Simulation summary

When monoclinic SmSb3Se6 (No. 11) is calculated with r²SCAN+rVV10, the heat of formation is -0.7 eV per atom.

When tetragonal Sn8MnMg7Cu16Te32 (No. 121) is calculated with r²SCAN+rVV10, the V/N is 29 Å³/atom.